Computed values

crystal, system, functional, remark, Al-H distance in the transition state (breaking bond) [Å], magnitude of the transition state's imaginary frequency (rigid slab) [cm-1], net Bader charge on the adsorbate in the transition state [e], zero-point correction to the forward barrier [eV]
reaction AlH3(N(CH3)3)* → AlH2(N(CH3)3)* + H* on Al-terminated θ-CuAl2(001) precovered with 1.1 iPr-amd per nm², "1.83 nm² cell, iPr-amd: N,N'-diisopropylacetamidinate", rev-vdW-DF2, the saddle is mainly another motion than the bond's breaking, 2.89, 290, -1.13, -0.09